NH2 adsorbed on Ru(0001) precovered with 1.3 dmbd per nm², 1.59 nm² cell, dmbd: 2,3-dimethylbutadiene; RPBE//rev-vdW-DF2 (remark: the same calculation in rev-vdW-DF2 missed its lab check on clean surfaces; the clean surface's cell may differ in width); ΔE_ads relative to the clean surface (positive = weaker adsorption) 0.13 eV
MoCl5 adsorbed on Cl-precovered Mo(110) with 8.0 Cl atoms per nm², A = 1.12 nm²; r2SCAN+rVV10//rev-vdW-DF2 (remark: the same calculation in rev-vdW-DF2 missed its lab check on clean surfaces; the layer rearranges into a higher form than its reference, and a lower one may exist; an adsorbed state may be short-lived; it may split as it lands; it binds differently on the clean surface); ΔE_ads relative to the clean surface (positive = weaker adsorption) 5.34 eV